DFT results

Formula	Case	Functional	Remark	κL (⊥ c, 300 K) [W/(m·K)]	κL ∥ c at 300 K [W/(m·K)]
4H-silicon carbide	H_C, 4H phase, k site of the C sublattice, net charge -1, off-center relaxation of H, N_def = 1 x 10^20 cm^-3, no phonon scattering by free electrons or holes	r2SCAN + T-matrix and Boltzmann transport	this method missed its lab check on dopants that give free carriers; the defect's scattering is probably a little low; rough, as a distortion around the defect is nearly unstable	103	102